hybrid DFT (HSE06) gives a (110)-oriented surface of AlInScY [F-43m] (10.0 Å film) a work function of 3.5 eV.